| Crystal | Space group | System | Functional | Theoretical band gap [eV] | experiment |
|---|---|---|---|---|---|
| Mn | No. 166 | (0001) in-plane biaxial strain of -2% | r2SCAN | 0.00 | unstrained Mn (phase not stated): band gap = 0 eV (a metal, no gap) |